formula & space group & theory & E$_{f}$ [eV/atom] \\
\hline
Ti5Ni3 & P4/mmm & MACE-MPA-0 (machine-learned potential) & -0.3 \\
Ta$_{3}$GaC$_{2}$ & P6$_{3}$/mmc, no. 194 & r2SCAN+SOC & -0.7 \\